formula, case, theory, remark, elastic tensor component C44 [GPa], elastic tensor component C55 [GPa], elastic tensor component C66 [GPa]
polar orthorhombic (Pca21) Hf0.75Zr0.25O2 with Ba on 6.25% of the cation sites and compensating vacancies on 3.12% of the O sites, "stress-free, one quasi-random Hf23Zr7Ba2O62 cell, single domain, axis 1 the long one and 3 along the polarization as counted from fluorite", LDA, not checked against measurements, 89, 86, 111
polar Pca2₁ HfO2 with cation-site fractions of 6.25% Al and 3.12% W, "stress-free, one quasi-random Hf29Al2WO64 cell, single domain, axis 1 the long one and 3 along the polarization as counted from fluorite", PBEsol, not checked against measurements, 85, 77, 117
polar orthorhombic (Pca21) HfO2 with Ho on 18.8% of the cation sites and compensating vacancies on 4.69% of the O sites, "stress-free, one quasi-random Hf26Ho6O61 cell, single domain, axis 1 the long one and 3 along the polarization as counted from fluorite", r2SCAN+rVV10, not checked against measurements; the polar phase is strongly distorted, 76, 63, 85
"Hf0.5Zr0.5O2 (polar orthorhombic, Pca2_1) co-doped with Ga on 3.12% and Sc on 3.12% of cation sites, with charge-compensating vacancies on 1.56% of the O sublattice", "stress-free, one quasi-random Hf15Zr15GaScO63 cell, single domain, axis 1 the long one and 3 along the polarization as counted from fluorite", LDA, not checked against measurements, 78, 82, 120
polar orthorhombic (Pca21) HfO2 with Y on 3.12% of the cation sites and H on 1.56% of the anion sites, "stress-free, one quasi-random Hf31YO63H cell, single domain, axis 1 the long one and 3 along the polarization as counted from fluorite", HSE06, not checked against measurements, 97, 89, 131
Pca2₁ ZrO2 with 3.12% Al on cation sites and 1.56% H on anion sites, "stress-free, one quasi-random Zr31AlO63H cell, single domain, axis 1 the long one and 3 along the polarization as counted from fluorite", HSE06, not checked against measurements, 88, 75, 116